amorphous Si2N2O surface terminated with 1.7 NH2, 3.4 OH and 3.4 NH groups per nm², reaction O-H* + Si2H6 → O-SiH3* + SiH4, supercell area of 1.18 nm² by HSE06-D3(BJ)//r2SCAN+rVV10 (remark: not checked against measurements; its edge-sharing tetrahedra may be unusually reactive; one patch of a glass that a learned potential made; the slab has a lower form) => reaction energy (from the separated reactants to the adsorbed products) -1.31 eV, reaction energy (from the separated reactants to the separated products) -1.00 eV, desorption energy of the gaseous product 0.31 eV